First-principles data

Q: What does DFT-r2SCAN give for an In atom (with a share of the trapped electrons; neighbours O at 2.09, 2.17, 2.26 and 2.31 Å; nearest metal In at 2.85 Å; 1.78 Å from the defect) at an O vacancy (charge 0; the missing O was bonded to 4 In; nearest metals In at 1.8 Å, In at 1.9 Å, In at 2.3 Å, In at 2.8 Å and Zn at 3.8 Å) in amorphous In-Ga-Zn oxide (In:Ga:Zn = 3:1:1) (remark: not checked against measurements; a learned potential made the glass; the structure isn't a minimum in HSE06; includes a lasting rearrangement of the glass; with the core hole its sign may differ)?
A: The In 1s binding energy shift in the initial-state approximation, relative to the In mean in the pristine film is 0.42 eV and the defect-induced initial-state shift in the In 1s binding energy of the same atom is 0.42 eV.

Q: What does DFT-r2SCAN give for an In atom (bonded to 6 O; 3.94 Å from the defect) at an O vacancy (charge +2; the missing O was bonded to 2 In and 1 Zn; nearest metals Zn at 1.5 Å, In at 2.1 Å, Zn at 2.7 Å, In at 2.9 Å and Zn at 3.1 Å) in amorphous oxide of In and Zn in the atomic ratio 2:1 (remark: not checked against measurements; a learned potential made the glass; without the cell's charged background, about 0.2 eV higher per unit of positive charge; with the core hole its sign may differ)?
A: The In 1s binding energy shift in the initial-state approximation, relative to the In mean in the pristine film is -0.17 eV and the defect-induced initial-state shift in the In 1s binding energy of the same atom is 0.00 eV.

Task: estimate the DFT-r2SCAN result for an In atom (neighbours O at 2.06, 2.11, 2.17 and 2.24 Å; H at 1.88 Å; nearest metal Ga at 3.22 Å; 1.88 Å from the defect) at an O vacancy holding two H (charge 0; as two H on metals; the missing O was bonded to 4 In; nearest metals In at 2.2 Å, In at 2.2 Å, In at 2.3 Å, In at 2.4 Å and Ga at 3.7 Å) in amorphous In-Ga oxide (In:Ga = 2:1) (remark: not checked against measurements; a learned potential made the glass; with the core hole its sign may differ).
Answer: In 1s binding energy shift in the initial-state approximation, relative to the In mean in the pristine film 0.03 eV and defect-induced initial-state shift in the In 1s binding energy of the same atom 0.01 eV

Task: estimate the DFT-r2SCAN result for an In atom (bonded to 6 O; 2.61 Å from the defect) at interstitial H (charge -1; as a hydroxyl; nearest metals Ga at 2.4 Å, Ga at 2.5 Å, In at 2.6 Å, In at 2.7 Å and Zn at 3.2 Å) in amorphous InGaZnO_x (In/Ga/Zn molar ratio 3/1/2) (remark: not checked against measurements; a learned potential made the glass; it may ionize in a larger cell; metals trap two of the electrons, and in HSE06 such forms are almost never as stable as charge +1; without the cell's charged background, about 0.2 eV higher per unit of positive charge; with the core hole its sign may differ).
Answer: In 1s binding energy shift in the initial-state approximation, relative to the In mean in the pristine film -0.07 eV and defect-induced initial-state shift in the In 1s binding energy of the same atom -0.14 eV